DFT results

monoclinic Rh2Pt4In7Sn (#6), under uniaxial strain of -1.6% in the [100] direction by HSE12 -> density of states within about 0.4 eV of the Fermi level 0.353 states/eV per atom